DFT results

According to HSEsol, Mg2HfGa (space group P4/mmm, no. 123) (remark: without LO-TO splitting) has a highest Γ-point phonon frequency of 324 cm-1.

According to PET-OMat-S+D3(BJ) (machine-learned potential), C6H6N2O2Te (space group P-1) (at 0.5 GPa) (remark: without LO-TO splitting) has a highest Γ-point phonon frequency of 3307 cm-1.

At the SevenNet-0 (machine-learned potential) level, Mo2WIr3AlGe2 (space group Pm, no. 6) (remark: without LO-TO splitting) shows a highest Γ-point phonon frequency of 377 cm-1.

According to DFT (r2SCAN), U2IrC2 (space group I4/mmm, no. 139) (remark: doubtful; without LO-TO splitting) has a highest Γ-point phonon frequency of 634 cm-1.